PBEsol gives C(N) (next to 3 Al and 1 Sc) in scandium gallium aluminum nitride (ScGaAl2N4) (Pm) (under +3% of biaxial strain in the (010) plane ({11-20} on the underlying hexagonal axes), 1 in 16) a ΔE_sub of 4.16 eV.
PBEsol gives vanadium incorporated on the Mo sublattice in ReO3-type MoO3 (Pm-3m) (1 in 8) a ΔE_sub of 0.96 eV.
PET-MAD-S 1.6 (machine-learned potential) gives Sb(Ge) (site 3 of 6) in Ge6Si (C2/m) (1 in 36) a ΔE_sub of 0.78 eV.
PBEsol gives Sb(Si) (site 1 of 2) in sodium silicide (NaSi) (C2/c) (1 in 16) (remark: doubtful) a ΔE_sub of 0.29 eV.
r2SCAN predicts that Si(As) (site 2 of 3) in AlAs3Ga5P3 (Pm) (1 in 6) has a ΔE_sub of 1.92 eV.
LDA predicts that Ge(Ga) (site 1 of 4) in ordered GaSe0.75S0.25 (P3m1) (1 in 16) (remark: doubtful: it includes the strain energy of another functional's geometry) has a ΔE_sub of 1.61 eV.
LDA predicts that Hg substituting for Mg (site 3 of 3) in Mg5Se2Te3 (C2/m) (1 in 15) has a ΔE_sub of 2.32 eV.
r2SCAN predicts that Ba(Sr) in strontium beryllium oxide (SrBe3O4) (P-62c) (1 in 6) (remark: doubtful: it includes the strain energy of another functional's geometry) has a ΔE_sub of 0.50 eV.
PBEsol predicts that Sb substituting for Ge in GeSi2O6 (C2) (1 in 4) has a ΔE_sub of 2.73 eV.
revTPSS gives In(Sn) (next to 4 S and 2 Te) in ordered SnS1.5Te0.5 (Ima2) (1 in 8) (remark: doubtful: it includes the strain energy of another functional's geometry) a ΔE_sub of -0.03 eV.
PBE gives Cd substituting for Al (next to 6 Al and 6 Mg) in MgAl2 (Cmcm) (1 in 24) a ΔE_sub of 0.07 eV.
PBE predicts that N(C) in Al2CS (R3m) (under -3.6% of biaxial strain in the (0001) plane (on the ordered crystal's own axes), 1 in 7) has a ΔE_sub of -1.85 eV.
PBEsol predicts that Ti(V) in zircon-type O4VY (1 in 6) (remark: doubtful) has a ΔE_sub of 1.24 eV.
PBEsol predicts that Si(Ga) (site 3 of 4) in AsGa6P5 (R3) (1 in 12) (remark: doubtful: it includes the strain energy of another functional's geometry) has a ΔE_sub of 1.20 eV.
PET-OMAD-S (machine-learned potential) gives Li substituting for Zn (site 1 of 2) in Cd2Zn2S3Se (P3m1) (1 in 8) a ΔE_sub of -0.28 eV.
PBE gives Te substituting for As in In3P2As (I-4m2) (1 in 5) (remark: doubtful: it includes the strain energy of another functional's geometry) a ΔE_sub of 0.52 eV.